Simulation summary

Task: estimate the optB88-vdW result for Mg$_{2}$PbSiSb$_{4}$ (I-4) (+0.8% biaxial strain in the (001) plane) (remark: doubtful: the gap is so narrow that the bands may be crossed or inverted).
Answer: computed E$_{g}$ (direct) 0.138 eV

Task: estimate the HSE06 hybrid DFT result for In$_{2}$Al$_{3}$GaAs$_{4}$P$_{2}$ (Cm).
Answer: computed E$_{g}$ (direct) 1.391 eV

Q: What does DFT-LDA give for Na$_{3}$BiSe$_{4}$ (I-42m)?
A: The computed E$_{g}$ (direct) is 0.798 eV.

Task: estimate the DFT-LDA result for NaBiSn$_{2}$O$_{6}$ (R3).
Answer: computed E$_{g}$ (direct) 2.901 eV

Task: estimate the HSE06 hybrid DFT result for Cd$_{2}$SeTe (R3m).
Answer: computed E$_{g}$ (direct) 1.042 eV

Q: What does DFT (PBEsol) give for GaBP$_{2}$ (R3m) (+2% biaxial strain in the (0001) plane)?
A: The computed E$_{g}$ (direct) is 1.055 eV.

Task: estimate the RS-DDH result for rock-salt BaTe (Fm-3m) (-0.75% biaxial strain in the (001) plane).
Answer: computed E$_{g}$ (direct) 2.915 eV

Task: estimate the CAM-B3LYP+SOC result for YLu$_{2}$F$_{3}$Br$_{6}$ (C2/m) (-0.5% uniaxial strain along [001]).
Answer: computed E$_{g}$ (direct) 8.089 eV